Simulation summary

alpha-NaS (P-62m), (10-10) surface, 11.1 Å film; PET-OMAD-S+D3(BJ) (machine-learned potential); surface energy 0.7 J/m2